First-principles data

formula; space group; method; remark; magnetization M [Bohr magnetons per atom]
Ga₂Mg₃S₆; R3; r2SCAN; -; 0.00
Sn₂Ag₅; C2/c; r2SCAN; -; 0.00
RuIn₈Sc₇F₄₈; R3̄; r2SCAN; the magnetic order is undecided; 0.02
Na₂RbP; Pmmn; r2SCAN+rVV10; -; 0.00